| Compound | Space group | System | Theory | Remark | Result |
|---|---|---|---|---|---|
| NiSi2 | Fm-3m | V on Ni's site, rich limits set by the pure elements or spontaneous vacancies, ignoring other compounds | r2SCAN | not checked against measurements | heat of solution of bulk vanadium at the Ni-rich limit 0.41 eV; heat of solution of bulk vanadium at the Si-rich limit 0.07 eV |
| wurtzite ZnO | P63mc | Ag on Zn's site next to Al on Zn's site, charge +1, spin 1/2, about C1 symmetry, nucleus: Zn with 4 O at 1.96 to 1.98 Å, 3.15 Å from the atom with the most spin | r2SCAN on HSE06 geometries | the isotropic part lacks core polarization | ⁶⁷Zn Fermi contact parameter a -7.94 MHz; b(⁶⁷Zn) (hyperfine convention A∥ = a + 2b) -1.79 MHz |
| gas-phase abstraction reaction between Rh(Me-amd)(CO)$_{2}$ and oxygen atoms producing Rh(CH$_{3}$NC(CH$_{3}$)NCH$_{2}$)(CO)$_{2}$ plus OH | - | Me-amd: N,N'-dimethylacetamidinate | PW6B95-D3(BJ)//ωB97X-D3(BJ) | the same calculation in ωB97M-V missed its lab check on activation energies | enthalpic barrier at 298 K from infinitely separated reactants along the triplet reaction path -54.9 kJ mol⁻¹ |
| zincblende gallium monophosphide | #216 | Te$_{P}$-V$_{P}$ complex, charge state +2 | r2SCAN | such values missed their lab check, which had only other elements; one k-point can split like atoms by about 0.3 eV | ΔE$_{B}$(Ga 2p) w.r.t. perfect bulk (initial-state approx., 1 atom, 4.4 Å from defect center) 0.76 eV; initial-state P 2p core-level binding-energy shift relative to the perfect crystal, averaged over 2 atoms 5.0 Å from the defect center 0.41 eV; ΔE$_{B}$(P 2p) w.r.t. perfect bulk (initial-state approx., 1 atom, 5.1 Å from defect center) 0.69 eV; ΔE$_{B}$(P 2p) w.r.t. perfect bulk (initial-state approx., 1 atom, 5.5 Å from defect center) 0.59 eV |
| wet step in which aqueous HF$_{2}$⁻ breaks the Sn-O bond of Sn(CH$_{3}$)(OH)$_{2}$-OSn(OH)$_{2}$CH$_{3}$ (tin-oxo resist cluster model) | - | 3 additional explicit water molecules, 1 M etchant, pathway in which the metal first binds the incoming group | ωB97M-V/SMD//B3LYP-D4 | this method missed its lab check; includes the metal's uptake of water; the metal may hold too few waters; forms with a further bridge, which can be much lower, were left out | ΔG$_{RC}$ relative to isolated reactants (T = 25 °C) -3.0 kJ mol⁻¹; Gibbs free energy of the first intermediate (bond intact, new non-water ligand on the metal) relative to the separated reactants at 25 °C -42.3 kJ mol⁻¹; relative free energy of TS2 at 25 °C (Sn-F bond formation, separated reactants taken as zero) -22.1 kJ mol⁻¹; G(INT2) − G(separated reactants) at 25 °C (bond intact, new non-aqua ligand on the metal) -65.8 kJ mol⁻¹; Gibbs energy ΔG of the Sn–O bond-breaking transition state TS3 at 25 °C referenced to infinitely separated reactants -39.1 kJ mol⁻¹; ΔG(separated reactants → product complex) at 25 °C -50.8 kJ mol⁻¹ |
| bare W(110) surface | - | band of the antisymmetric W-C stretch of C bonded to O, Ru and three W (one mode per cell) at the reacting site after the step Ru(dmbd)(CO)3 → Ru(dmbd)(CO)2* + CO* (dmbd = 2,3-dimethylbutadiene), 1.1 nm² per periodic cell | r2SCAN+rVV10 | such values missed their lab check in r2SCAN+rVV10; the product may have lower forms | wave number (harmonic) 466 cm^-1; harmonic frequency ω of the deuterated analog (D for H) 469 cm^-1 |
| β-trisilicon tetranitride | - | Pt$_{i}$, with 1 × 10²⁰ cm⁻³ of charge-neutral defects | r2SCAN + T-matrix and Boltzmann transport | this method missed its lab check; the change in the bonds probably reaches beyond the atoms calculated; this method makes the pure crystal's conductivity far too high | average phonon-defect scattering rate at 2 THz due to force-constant changes only 0.21 ns⁻¹; average phonon-defect scattering rate at 3 THz due to force-constant changes only 3.3 ns⁻¹; average phonon-defect scattering rate at 4 THz due to force-constant changes only 8.1 ns⁻¹; average phonon-defect scattering rate at 6 THz due to force-constant changes only 90 ns⁻¹; average phonon-defect scattering rate at 8 THz due to force-constant changes only 80 ns⁻¹; average phonon-defect scattering rate at 12 THz due to force-constant changes only 96 ns⁻¹ |
| aqueous scission of the indium–nitrogen bond in In(OH)F(H$_{2}$O)-NHIn(OH)$_{2}$(H$_{2}$O) (a molecular model for InN) by HF in the presence of H$_{3}$O⁺ | - | 3 extra explicit H2O, [preassociated etchant] = 1 M, via initial coordination of the entering group to the metal | ωB97M-V/SMD//B3LYP-D4 | this method missed its lab check; includes the metal's uptake of water; the metal may hold too few waters; forms with a further bridge, which can be much lower, were left out | electronic energy of the second transition state relative to the separated reactants (In-O forms, In-N breaks and H transfer) -133.7 kJ/mol |
| cubic tantalum(IV) carbide | #225 | stretched along [100], otherwise unconstrained | r2SCAN | past the first instability in r2SCAN | volume change at 5% tensile strain 3.5 % |
| fluorine-terminated m-HfO$_{2}$(001) with a bridging F density of 7.6 nm⁻² | - | C atom (bonded to 3 F and C; C-F 1.31 to 1.42 Å, C-C 1.55 Å) of intact adsorbed hexafluoroacetylacetone (enol), areal coverage of 0.95 per square nanometer | HSE06 ΔSCF on r2SCAN+rVV10 geometries | its lab check passed, but had no case like this; one of several forms of this termination; the surface is metastable, as it has a lower form; at best metastable, as a reacted form is lower | E$_{B}$(C 1s) (adsorbate-free surface E$_{vac}$ = 0, calibrated to one experimental line) 298.75 eV |
| interstitial N near the interface of Si4O5N2 on Si(001) | - | 1.5 Å into the Si from interface 2, bonded to 3 Si at charge +1, bonded to 2 Si at charge -1, Fermi level at the VBM of Si, against N2 molecules | HISS | one site in one model; not checked against measurements | E^f (q = -1) 1.04 eV |
| amorphous indium-gallium oxide (3:1 In:Ga) | - | In atom (bonded to 5 O; 3.76 Å from the defect) at interstitial H (charge -1; as H on metal; nearest metals In at 1.8 Å, In at 2.1 Å, In at 2.3 Å, In at 2.8 Å and In at 3.5 Å) | r2SCAN | such values missed their lab check, which had only other elements; a learned potential made the glass; usually not the lowest form at this charge | ¹¹⁵In NQCC (C_Q) 208 MHz; quadrupolar asymmetry 0.17 |
| polar Pca2₁ Hf$_{0.5}$Zr$_{0.5}$O$_{2}$ containing Ba on 6.25% of cation sites together with compensating O-site vacancies on 3.12% of O sites | - | film orientation (001), biaxial strain 0%, alloy model: one Hf$_{15}$Zr$_{15}$Ba$_{2}$O$_{62}$ SQS, domain state: single, tensor axes: 1 = long axis, 3 = P direction from the fluorite reference | PBEsol | not checked against measurements | stiffness coefficient C44 81 GPa; stiffness coefficient C55 74 GPa; stiffness coefficient C66 98 GPa |
| C$_{2}$H$_{5}$ adsorbate on Ni$_{2}$Al$_{3}$(10$\bar{1}$1), Al-terminated | - | - | rev-vdW-DF2 | - | nearest-neighbour C_ads–Al_surf distance 2.02 Å; longest C–H bond in the adsorbed species 1.11 Å; carbon–carbon bond length in the adsorbate 1.53 Å |
| hafnium zirconate | #7 | W$_{Hf}$, polar orthorhombic phase, Hf and Zr in alternate (001) planes, charge +1, spin 1/2, about C1 symmetry, nucleus: O with 1 W at 1.93 Å, 1 Hf at 2.23 Å and 1 Zr at 2.24 Å, 1.93 Å from the atom with the most spin | HSE06 | - | ¹⁷O principal hyperfine coupling constant (smallest in magnitude) 8.13 MHz; intermediate-magnitude principal value of the ¹⁷O hyperfine tensor 10.4 MHz; principal component of A(¹⁷O) with the largest absolute value -19.1 MHz; core contribution to the ¹⁷O Fermi contact term 5.09 MHz |
| Q³ α-cristobalite SiO$_{2}$(101) surface (4.9 SiOH nm⁻²) | - | band of the O-H stretch of OH bonded to Ga (2 modes per cell) at the reacting site before the step Ga-O-H* + HfCl4 → Ga-O-HfCl3* + HCl (earlier: GaMe3 binds at O-H and loses Me as CH4, then H2O replaces the grafted group's Me with OH, releasing CH4 (twice)), 1.6 nm² per periodic cell | rev-vdW-DF2 | - | avg. bond length (stretching bonds) 0.971 Å |
| clean GaAs(111)B-2×2 | - | reaction Ga(C2H5)3(g) → Ga(C2H5)2* + C2H5* (dissociative adsorption) at two atoms of one trimer (bare As and bare As), 1.66 nm² cell | transition-state theory on ωB97M-V//r2SCAN+rVV10 | r2SCAN+rVV10 missed its lab check on barriers | log₁₀ of the first-order rate constant for reaction from the adsorbed state, in s⁻¹, at 400 °C 0.9; log₁₀ of the first-order rate constant for reaction from the adsorbed state, in s⁻¹, at 550 °C 3.0; log₁₀ of the first-order rate constant for reaction from the adsorbed state, in s⁻¹, at 700 °C 4.5 |
| exchange reaction TaH$_{3}$I$_{2}$(g) + BH$_{3}$(g) → TaH$_{4}$I(g) + BH$_{2}$I(g) | - | - | CCSD(T)//ωB97X-D3(BJ) | not checked against measurements | ΔH of reaction at 298 K 130.6 kJ mol⁻¹ |
| (100) germanium with a 2×1 dimer reconstruction and every dimer atom singly H-terminated | - | etch step (*Ge)2(*GeH)Ge(OH) + H2O(g) → (*Ge)(*GeH)Ge(OH)2 + *GeH (H2O breaking the Ge-Ge back bond), A$_{cell}$ = 1.28 nm² | rev-vdW-DF2//r2SCAN+rVV10 | not checked against measurements | E$_{ads}$ of the reactant (negative if bound) -0.47 eV; ΔE (separated reactants → product) 0.47 eV |
| amorphous gallium-zinc oxide (5:1 Ga:Zn) | - | Ga atom (bonded to 5 O; 2.74 Å from the defect) at an O vacancy holding one H (charge +1; as H on metal; the missing O was bonded to 3 Ga; nearest metals Ga at 1.7 Å, Ga at 2.7 Å, Ga at 2.8 Å, Ga at 3.1 Å and Ga at 3.4 Å) | r2SCAN | not checked against measurements; a learned potential made the glass; without the cell's charged background, about 0.2 eV higher per unit of positive charge; with the core hole its sign may differ | initial-state Ga 1s core-level binding energy shift relative to the Ga average in the defect-free film 0.42 eV; initial-state gallium 1s core-electron binding energy minus that of the same atom without the defect 0.10 eV |
| cubic Sc-Al compound ScAl | #221 | Ca diffusion by exchange with a vacancy, occupying the Sc lattice site, associated with a missing Sc atom | r2SCAN | - | q$_{Bader}$(Ca) at the transition state 1.17 e; local magnetic moment on Ca in the transition state 0 Bohr magnetons; relaxation volume at the saddle point 8.6 Å³; d$_{min}$(Ca-Al) at the TS 2.95 Å; d$_{min}$(Ca-Sc) at the TS 3.21 Å |
| wurtzite aluminium nitride | #186 | Fe$_{Al}$, charge -1, spin 2, about Cs symmetry, nucleus: Al with 4 N at 1.84 to 1.91 Å, 3.11 Å from the atom with the most spin, mean of 2 alike | HSE06 | the isotropic part lacks core polarization | ²⁷Al isotropic hyperfine coupling constant 1.89 MHz; b(²⁷Al) = (A$_{∥}$ − A$_{iso}$)/2 0.59 MHz |
| H/Si(001)-(2×1), H-covered everywhere but the reaction site | - | reaction PHC(CH3)3* → PH2* + CH2C(CH3)2(g) (β-hydride elimination; the group's β H atom goes to the P atom that bore the alkyl) at the two atoms of one dimer (Si-PHC(CH3)3 and Si-H), in-plane supercell area 2.36 nm² | transition-state theory on r2SCAN+rVV10 | not checked against measurements; a lower path may exist; a structure isn't fully relaxed | log10 k (k in s⁻¹) at 400 °C -2.9; log10 k (k in s⁻¹) at 600 °C 1.1; log10 k (k in s⁻¹) at 800 °C 3.7; log10 k (k in s⁻¹) at 1000 °C 5.4 |
| a bilayer of GaSe-type Ga2SeTe (Se-Ga-Ga-Te from the bottom) on GaSe-type Ga2SeTe (Te-Ga-Ga-Se from the bottom) sliding from AbbA BccB to AbbA CaaC stacking | - | sites lettered from the bottom, anions in capitals | LDA | not checked against measurements | γ$_{DW}$ (shear, Frenkel-Kontorova) 0.777 eV/nm; E$_{DW}$ (tensile wall, FK model) 1.248 eV/nm; Frenkel–Kontorova soliton width for a tensile wall 5.99 nm |